Computed values

| Formula | Symmetry | System | Functional | Result |
|---|---|---|---|---|
| tetragonal Al<sub>2</sub>Zn<sub>2</sub>Ba | I4/mmm, tetragonal | (101) slab, terminated by a half-occupied layer of Ba, with Al beneath | r2SCAN meta-GGA | Δz of surface Ba (positive away from the slab center) 0.02 Å |
| orthorhombic Ru<sub>2</sub>Sr<sub>3</sub>O<sub>7</sub> | Ccce, orthorhombic | (010) slab, O-terminated, with Sr beneath | r2SCAN meta-GGA | Δz of surface O (positive away from the slab center) 0.00 Å |
| Sr3Ga3SbSi2O14 | P321 | (10-10) surface, ending in O over Sr | r2SCAN meta-GGA | Δz of surface O (positive away from the slab center) -0.13 Å |
| wadeite-type TiRb<sub>2</sub>Si<sub>3</sub>O<sub>9</sub> | - | (10-12) slab, terminated by O (out of SiO), with O (out of RbO), O, Rb (out of RbO), O, Si, Si (out of SiO) and Rb beneath | r2SCAN meta-GGA | Δz of surface O (positive away from the slab center) 0.17 Å |